First-principles data

Compound & Space group & System & Functional & Bader charge on Ag [e] & Ag magnetic moment [μ_B] & Relaxation volume [Å³] & d_min(Ag-Si) [Å] & d_min(Ag-Ti) [Å] \\
\hline
Ti3SiC2 (titanium silicocarbide) & #194 & interstitial silver atom & r2SCAN & -1.04 & 0 & 17.1 & 2.38 & 2.76 \\